First-principles data

Crystal & Space group & Theory & Bulk modulus B_0 [GPa] \\
\hline
BaSr₂Ca₂O₅ & C2/m, monoclinic & SevenNet-0 (machine-learned potential) & 82 \\